crystal & symmetry & system & method & remark & result \\
\hline
a shorted capacitor of tetragonal (P4mm) PbZr0.5Ti0.5O3 (001) between Pt(001) electrodes & - & 17 cation planes thick, ending in PbO, ordered alloy, fcc Pt strained to fit the film, abrupt single-domain model & LDA on r²SCAN+rVV10 geometries & the same calculation in r2SCAN+rVV10 missed its lab check; includes any change in the interface's bonding & change in the electron barrier on polarization switching (pointing away from the electrode minus toward it) 0.46 eV \\
β-Ga$_2$O$_3$ & - & nickel on the gallium site (Ni$_{Ga}$), charge -1, spin 1, on the Ga site with 6 O at a mean 2.00 Å, about Cs symmetry, nucleus: Ni with 6 O at 2.01 to 2.14 Å, part of the defect and with the most spin & PBEsol on HSE06 geometries & not checked against measurements & quadrupole coupling eQVzz/h of ⁶¹Ni -7.80 MHz \\
amorphous InGaZnO4 of low density (4.75 g/cm³) & - & O atom (bonded to 1 In and 2 Ga; 3.51 Å from the defect) at interstitial H (charge +1; as a hydroxyl; nearest metals Ga at 2.4 Å, Zn at 2.6 Å, Ga at 3.2 Å, In at 3.2 Å and Ga at 3.4 Å) & HSE06 on r²SCAN geometries & such values missed their lab check; a learned potential made the glass; includes a lasting rearrangement of the glass & quadrupole coupling C_Q of ¹⁷O 5.11 MHz \\
solid W(C3H5N)(MeCN)Cl4 (C3H5N has SMILES C=CC[N-2]) & - & molecular crystal, space group P21, 2 formula units per primitive cell, an ordered model of a disordered crystal & r²SCAN-D4//rev-vdW-DF2 & the same calculation in rev-vdW-DF2 missed its lab check on differences between like compounds; a free molecule has an imaginary mode & static sublimation energy (no vibrations) 131.4 kJ/mol; sublimation enthalpy at 298 K 127.2 kJ/mol; D4 dispersion part of the static sublimation energy 60.8 kJ/mol \\
amorphous MoO3 with 4.1 OH per nm² (a model of molybdenum's native oxide) & - & MoO2Cl2 adsorbed on a full inhibitor layer of 3-hexyne (bound by hexyne + H* → C6H11*; 2.7 per nm²), less one molecule per cell,, 1.46 nm² cell & optB88-vdW//r²SCAN+rVV10 & not checked against measurements; one patch of a glass that a learned potential made & molecular adsorption energy (negative if bound) -0.77 eV \\
quartz (SiO$_2$) & P3$_2$21 & arsenic-vacancy pair (As$_{Si}$–V$_{Si}$), charge -3 & r2SCAN & such values missed their lab check; an unsure alignment & initial-state O 1s binding-energy shift from the perfect crystal (one atom 5.5 Å from the defect's centre) -1.03 eV; initial-state O 1s binding-energy shift from the perfect crystal (one atom 5.9 Å from the defect's centre) -3.29 eV \\
gas-phase electron-impact dissociative ionization GeO + e⁻ → Ge⁺ + O + 2e⁻ & - & - & PBE0-D3(BJ)//ωB97X-D3(BJ) & not checked against measurements & thermochemical threshold energy at 0 K 14.29 eV \\
2nd intermediate of Si-O scission in SiO$_2$ wet etching (etchant NH$_3$, water solvent, cluster model Si(OH)$_2$F-OSiH$_3$) & - & 3 further explicit waters, etchant at 1 mol/L, associative path; at this point: adduct & ωB97M-V/SMD//B3LYP-D4 & - & Si-O Wiberg bond order (bond to the leaving group) 0.59; intrinsic atomic orbital charge on the central Si 1.85 e; intrinsic atomic orbital charge on the leaving O -1.04 e; Si-N Wiberg bond order (new bond) 0.45 \\
adsorbed Au atom (Au_ad) on free-standing monolayer 1T-PtSe$_2$ & - & - & rev-vdW-DF2 & - & most stable charge with Fermi level in mid gap 0.00 e \\
bare Ru(0001) surface & - & reaction MoO2Cl2 → MoOCl2* + O* at a full inhibitor layer of trimethoxy(propyl)silane (bound by Si(nPr)(OMe)3 → SiC6H15O3* + ½ H2; 1.9 per nm²), 1.57 nm² cell & optB88-vdW//r²SCAN+rVV10 & not checked against measurements; the inhibitors move aside, over an unknown barrier & reaction energy (from the separated reactants to the adsorbed products) -2.27 eV \\
Si & - & sulfur interstitial defect (S$_{i}$), in the lowest form on its migration path & PBEsol & the same calculation in r2SCAN missed its lab check & relaxation volume (charge 0) 16.5 Å³ \\
polar o-ZrO$_2$ co-doped on the cation sublattice with Y (3.12%) and Ta (3.12%) & - & stress-free, one quasi-random Zr30YTaO64 cell, single domain, axis 1 the long one and 3 along the polarization as counted from fluorite & r2SCAN & not checked against measurements & piezoelectric constant d33 -2.0 pm/V; piezoelectric constant d31 -4.4 pm/V; piezoelectric constant d32 -2.8 pm/V; piezoelectric constant d15 -3.9 pm/V; piezoelectric constant d24 8.8 pm/V; piezoelectric constant d33,f of a clamped film (along c) -4.06 pm/V \\
surface reaction MoHO$_2$Br* + H* ⟶ MoO$_2$Br* + H$_2$* on the Mo(110) slab & - & - & optB88-vdW//rev-vdW-DF2 & this method puts whole depositions too far uphill & reaction energy (each species adsorbed separately) 0.80 eV \\
hexagonal Ti$_2$AlC & P6$_3$/mmc & bound B–vacancy pair, with the vacancy on the C site,, B next to 6 Ti, including the vacancy's formation, B taken from B2H6 with release of H2, removed C referred to the pure element & RPBE on rescaled r²SCAN geometries & not checked against measurements & solution energy (without zero-point energy) 1.57 eV; solution energy (with zero-point energy from r2SCAN) 1.26 eV \\
a-HfO$_2$ with a surface OH coverage of 6.7 per nm² & - & reaction O-H* + HfCp2Me2 → O-Hf(C5H5)Me2* + CpH (HfCp2Me2 = bis(cyclopentadienyl)dimethylhafnium) at a full inhibitor layer of butanethiol (bound by BuSH + OH* → C4H9S* + H2O; 3.3 per nm²), less one molecule per cell,, 1.19 nm² cell & r²SCAN+rVV10 & not checked against measurements; one patch of a glass that a learned potential made & transition-state energy (relative to the separated reactants) 0.36 eV; activation barrier (from the adsorbed state) 1.17 eV; shift of the transition-state energy by the inhibitor (inhibited less uninhibited surface, each at its best site) 0.39 eV; reaction energy (from the separated reactants to the adsorbed products) -0.70 eV; reaction energy (from the separated reactants to the separated products) -0.31 eV \\
Ir & - & boron hopping between interstitial positions, path: the lowest for long-range travel & PBEsol & this method missed its lab check & lowest principal value of the saddle's elastic dipole less the ground state's orientation average (positive if it expands the crystal) -6.9 eV; middle principal value of the saddle's elastic dipole less the ground state's orientation average (positive if it expands the crystal) 14.4 eV; highest principal value of the saddle's elastic dipole less the ground state's orientation average (positive if it expands the crystal) 14.4 eV \\
SrTiO$_3$ in the perovskite structure with 1 La and 1 Al substituting for Sr and Ti, respectively, per 4 f.u. & - & lowest arrangement found, (110) film at +2% biaxial strain, space group P1 & r²SCAN+rVV10 & not checked against measurements; for one orientation of the dopants & share of O in the valence band edge 0.97; share of Ti in the conduction band edge 0.94 \\
amorphous In-Ga-Zn-O (In:Ga:Zn = 1:1:2) & - & O atom (neighbours Zn at 1.90 Å (which has 2 O), Ga at 1.97 Å (5 O), Zn at 2.07 Å (3 O), Zn at 2.16 Å (5 O); 2.45 Å from the defect) at an O vacancy holding one H (charge 0; as H on metal; the missing O was bonded to 1 Ga and 3 Zn; nearest metals Zn at 1.8 Å, Ga at 1.8 Å, Zn at 2.9 Å, Zn at 3.4 Å and Zn at 3.4 Å) & LAK on r²SCAN geometries & not checked against measurements; a learned potential made the glass; this form is never the stable one in HSE06 & isotropic ¹⁷O hyperfine coupling -39.3 MHz; principal ¹⁷O hyperfine value (smallest in size) -30.0 MHz; principal ¹⁷O hyperfine value (middle in size) -30.0 MHz; principal ¹⁷O hyperfine value (largest in size) -58.0 MHz \\
V$_2$O$_5$ model cluster VO(OH)$_2$-OVO(OH)$_2$ at the third transition state of its vanadium–oxygen bond cleavage by H$_3$PO$_4$ in aqueous medium & - & 3 further explicit waters, etchant at 1 mol/L, a path on which the metal first binds the new group; at this point: V-O breaks & ωB97M-V/SMD//B3LYP-D4 & - & V-O Wiberg bond order (bond to the leaving group) 0.08; intrinsic atomic orbital charge on the central V 1.43 e; intrinsic atomic orbital charge on the leaving O -0.73 e \\
Sc-substituted AlN in the rocksalt structure (Sc cation-site fraction 25%) & - & stress-free, one quasi-random Al36Sc12N48 cell & HSE06 on r²SCAN+rVV10 geometries & not checked against measurements & highest filled level relative to the wurtzite phase's (aligned at the anions) 1.05 eV; lowest empty level relative to the wurtzite phase's (aligned at the anions) -0.27 eV \\
the reaction MoCl5(g) + 13/4 SiH4(g) → MoSi2(s) + 5/4 SiCl4(g) + 13/2 H2(g) & - & - & ωB97M-V with measured sublimation enthalpies and rev-vdW-DF2's formation energy of the solid & this method missed its lab check & reaction enthalpy at 298 K -6.85 eV \\
isolated Ir adatom on W(211) & - & - & RPBE & the same calculation in r2SCAN+rVV10 missed its lab check on metal adatoms & adsorption energy from the free atom (negative if bound) -7.041 eV \\
cubic TaC & Fm-3m & (110) cleavage, cut between atomic planes 1.58 Å apart, with Ta and C outermost on both sides & r2SCAN & r2SCAN probably overstates the clean faces' magnetism & rigid separation energy (at a rigid opening of 1.05 Å) 4.468 J/m²; rigid separation energy (at a rigid opening of 1.4 Å) 5.636 J/m²; rigid separation energy (at a rigid opening of 1.9 Å) 6.654 J/m²; rigid separation energy (at a rigid opening of 2.6 Å) 7.346 J/m²; rigid separation energy (at a rigid opening of 3.6 Å) 7.711 J/m²; rigid separation energy (rigidly separated, far apart) 7.848 J/m² \\
gas-phase dissociation SnCl2(NMe2)⁺ → SnCl(NMe2) + Cl⁺ & - & - & ωB97M-V//ωB97X-D3(BJ) & not checked against measurements & dissociation energy at 0 K 7.22 eV \\
a-InZnO (In:Zn = 5:1) & - & In atom (neighbours O at 2.09, 2.13, 2.14, 2.20, 2.26 and 2.47 Å; nearest metal In at 3.01 Å; 3.71 Å from the defect) at interstitial H (charge 0; as H on metal; nearest metals In at 2.0 Å, In at 2.1 Å, Zn at 3.1 Å, In at 3.2 Å and In at 3.5 Å) & r2SCAN & a learned potential made the glass; the structure isn't a minimum in HSE06; this method's Ga and In couplings were 30 to 70% too small in two measured radicals; the isotropic part lacks core polarization; this form is never the stable one in HSE06 & isotropic ¹¹⁵In hyperfine coupling -82.3 MHz; principal ¹¹⁵In hyperfine value (smallest in size) -80.2 MHz; principal ¹¹⁵In hyperfine value (middle in size) -82.8 MHz; principal ¹¹⁵In hyperfine value (largest in size) -83.9 MHz \\
gas-phase dissociative electron attachment e⁻ + Hf(EtCp)(NMe2)2 → Hf(EtCp)(NMe2) + NMe2⁻ & - & - & r²SCAN-D4//ωB97X-D3(BJ) & not checked against measurements & thermochemical threshold energy at 0 K 3.54 eV \\
AlN(0001) with three NH$_2$ and one NH$_3$ per four outermost Al atoms, one on each & - & surface Al atom (bonded to 3 N, and to Cl of the adsorbate; 1.9 Å below the adsorbate-free surface's top heavy atom) beside reacted Si2Cl6 (split into Cl5H2NSi2 (with NH2 from the slab, with no bond to the surface) and Cl (on Al)), coverage 1.00 per nm² & HSE06 ΔSCF on r²SCAN+rVV10 geometries & its lab check passed, but had no case like this; the slab has an unscreened polarization field; the slab's own field lowers the top's lines by roughly 0.55 eV against the substrate's; its calibration, in a metal, may not carry over; other products may be lower & core-level Al 2p3/2 binding energy (from the vacuum level of the adsorbate-free surface, calibrated to one measured line) 77.51 eV \\
gas-phase DI channel e⁻ + HCS → 2e⁻ + CS⁺ + H & - & - & r²SCAN-D4//ωB97X-D3(BJ) & not checked against measurements & thermochemical threshold energy at 0 K 13.58 eV \\
one additional O atom incorporated in an amorphous W$_{36}$Si$_{14}$N$_{50}$ matrix & - & in one cell, at the most stable site, with nearby atoms Si 1.66, W 2.16, W 2.60, W 2.61 Å away, without zero-point energy & PBEsol on rescaled r²SCAN geometries & not checked against measurements; a learned potential made the glass & solution energy at the most stable site (per atom, from triplet O2 gas) -3.66 eV \\
bare Si0.5Ge0.5(100), with buckled dimers (p(2×2)) & - & reaction Si2H6 → SiH3* + SiH3*, 1.22 nm² cell & r²SCAN+rVV10 & one random arrangement of the alloy & length of the new Si-Ge bond in the product 2.37 Å; length of the new Si-Si bond in the product 2.34 Å \\
gas-phase dissociative electron attachment e⁻ + ScHEt2 → ScEt2 + H⁻ & - & - & r²SCAN-D4//ωB97X-D3(BJ) & not checked against measurements & thermochemical threshold energy at 0 K 2.52 eV \\
H$_2$O(ads) on surface-fluorinated monoclinic-phase ZrO$_2$(-111) with 18.0 F per 100 Å² & - & coverage 0.75 per nm², intact & RPA+rSE@PBEsol//r²SCAN+rVV10 & not checked against measurements; the surface is metastable, as it has a lower form; a bond of the surface opens & adsorption energy (negative if bound) -1.04 eV \\